Q: What does r²SCAN give for orthorhombic Fe2NbLiP2 (Pmma, orthorhombic)?
A: The largest atomic magnetic moment is 2.34 μB, the saturation magnetization is 0.00 T, the magnitude of the spin polarisation P at the Fermi energy is 0.00 % and the energy by which FM order is favored over the best competing order is -18.2 meV per magnetic atom.

Q: What does r²SCAN give for rhombohedral Co2NdBa (R3m, rhombohedral) (remark: 4f moments left out)?
A: The largest atomic magnetic moment is 1.65 μB, the saturation magnetization is 0.00 T, the magnitude of the spin polarisation P at the Fermi energy is 0.00 % and the energy by which FM order is favored over the best competing order is -41 meV per magnetic atom.